rev-vdW-DF2 gives the band of the O-H stretch of OH bonded to Hf (the 3rd highest in wavenumber of 3 such; one mode per cell) at the reacting site after the step O-HfCl(OH)2* + H2O → O-Hf(OH)3* + HCl (earlier: HfCl4 binds at O-H and loses Cl as HCl, then H2O replaces the grafted group's Cl with OH, releasing HCl (twice)) on SiO2(101) (α-cristobalite, 4.9 single silanols/nm²) (1.6 nm² cell) (remark: the product may have lower forms) a bond length averaged over the stretching bonds of 0.973 angstrom.
rev-vdW-DF2 predicts that the band of the antisymmetric Ru-N stretch of NH2 bonded to two Ru (2 modes per cell) at the reacting site after the step N2H4 → NH2* + NH2* (N2H4 dissociates at its N-N bond) on bare ruthenium (0001) substrate (1.0 nm² cell) (remark: the product may have lower forms) has a bond length averaged over the stretching bonds of 2.116 angstrom.
r2SCAN+rVV10 gives the band of the N-C stretch of CH2 bonded to C and N (mixed with the C-C stretch of CH3 bonded to C; wag of NH2 bonded to Hf and Si; the lower in wavenumber of 2 such; one mode per cell) at the reacting site after the step N-H* + Hf(NEtMe)4 → N-Hf(NEtMe)3* + HNEtMe on Si(100)-(2×1), with one NH2 and one H on each dimer, and every NH2 on the same side of the row (1.2 nm² cell) (remark: the product may have lower forms) a bond length averaged over the stretching bonds of 1.456 angstrom, a Cartesian force constant of the bonded pair projected onto the bond axis of 18.5 eV/Å² and a share of the assigned vibration in the band of 23 %.
GGA-PBEsol gives the band of the symmetric C-H stretch of CH3 bonded to C (2 modes per cell) at the reacting site before the step N-Hf(NH2)(NEtMe)2* + NH3 → N-Hf(NH2)2(NEtMe)* + HNEtMe (earlier: Hf(NEtMe)4 binds at N-H and loses NEtMe as HNEtMe, then NH3 replaces the grafted group's NEtMe with NH2, releasing HNEtMe) on β-Si3N4(0001) with 6.0 NH2/nm² and 6.0 NH/nm² (1.5 nm² cell) a bond length averaged over the stretching bonds of 1.104 angstrom.
r2SCAN+rVV10 predicts that the band of the Zr-O stretch of O bonded to two Zn and Zr (one mode per cell) at the reacting site before the step O-ZrCl3* + H2O → O-ZrCl2(OH)* + HCl (earlier: ZrCl4 binds at O-H and loses Cl as HCl) on amorphous InGaZnO4 with 6.9 OH per nm² (1.2 nm² cell) (remark: one small patch, and a learned potential made the glass; other bonds also changed, which the equation doesn't show) has a bond length averaged over the stretching bonds of 1.923 angstrom, a Cartesian force constant of the bonded pair projected onto the bond axis of 19.0 eV/Å² and a share of the assigned vibration in the band of 75 %.
GGA-PBEsol gives the band of the Si-O stretch of O bonded to Hf and Si (one mode per cell) at the reacting site after the step O-H* + SiMe3(NMe2) → O-SiMe3* + HNMe2 on a-HfO2 with 6.7 surface OH sites per nm² (1.2 nm² cell) (remark: one small patch, and a learned potential made the glass; the product may have lower forms) a bond length averaged over the stretching bonds of 1.643 angstrom.
r2SCAN+rVV10 gives the band of the Mo-C stretch of CH3 bonded to Mo and Si (mixed with the skeletal bend at Si bonded to three C and three Mo; one mode per cell) at the reacting site after the step SiHMe3 → SiMe3* + H* on bare molybdenum (110) substrate (1.1 nm² cell) (remark: the product may have lower forms) a bond length averaged over the stretching bonds of 2.627 angstrom, a Cartesian force constant of the bonded pair projected onto the bond axis of 1.4 eV/Å² and a share of the assigned vibration in the band of 38 %.